r2SCAN predicts that H interstitial in low-density amorphous InGaZnO4 (4.75 g/cm³) (mean over O[2In+2Zn] environments) (remark: a learned potential made the glass; not checked against measurements) has a relative energy with respect to the average oxygen site, charge +1 of -0.08 eV.